First-principles data

Calculations on hexagonal Ti₆CoSe₂ (titanium cobalt selenide) (P-62m) with MACE-MPA-0 (machine-learned potential) (remark: without LO-TO splitting) yield a highest zone-center phonon frequency of 245 cm-1.
Calculations on RuPtO4 (Cmmm) (-1.2% biaxial strain in the (001) plane) with HISS (remark: doubtful: the run may have ended in a false, metastable or unconverged electronic or spin state; without LO-TO splitting) yield a highest zone-center phonon frequency of 863 cm-1.
Calculations on trigonal Cu₂ZrP₂ (copper zirconium phosphide) (P-3m1) with PBEsol (remark: without LO-TO splitting) yield a highest zone-center phonon frequency of 351 cm-1.
With PBEsol, we obtain for Y2In2S (R-3m) (+2% biaxial strain in the (0001) plane, other dimensions held) (remark: without LO-TO splitting) a highest zone-center phonon frequency of 313 cm-1.